DFT results

isolated Sn atom on bare Si(100) with tilted surface dimers in p(2×2) order | r2SCAN+rVV10 (remark: this method missed its lab check on barriers; the search for paths was incomplete; probably depends on the cell's size; assumes that the spin changes freely along the path) | hopping diffusion barrier in the second easiest direction 0.460 eV
monoclinic HfO2(-111) hydroxylated to 2.3 bridged and 2.3 terminal OH groups/nm², F atom (bonded to Si, and to Hf of the surface) of intact adsorbed SiMe3F, at a coverage of 0.76/nm² | PBEsol ΔSCF on r2SCAN+rVV10 geometries (remark: its lab check passed, but had no case like this; at best metastable, as a reacted form is lower) | core-level F 1s binding energy (from the vacuum level of the adsorbate-free surface, calibrated to one measured line) 692.10 eV